Simulation summary

Formula, Space group, Method, Average volume per atom [Å3/atom]
MgZnTe2, #156, PBE+D3(BJ), 30.4